Simulation summary

Formula, Space group, Method, Result
Cd2HgSSe2, "Cmc2_1, #36", PET-MAD-S 1.6 (machine-learned potential), Hill-averaged shear modulus GH 14.40 GPa; Young's modulus E in the Hill approximation 39.44 GPa; Poisson's ratio from the Hill-averaged bulk and shear moduli 0.370; longitudinal wave speed cL in a polycrystal 3.381 km/s; polycrystalline shear wave velocity 1.536 km/s; θD from elastic constants 170.0 K
ZrTiCo2Ni12, I4/mmm, EAM (force field), Hill-averaged shear modulus GH 67.29 GPa; Young's modulus E in the Hill approximation 177.8 GPa; maximum phonon frequency at Γ (simulation cell) 347.8 1/cm; Poisson's ratio from the Hill-averaged bulk and shear moduli 0.321; longitudinal wave speed cL in a polycrystal 5.462 km/s; polycrystalline shear wave velocity 2.805 km/s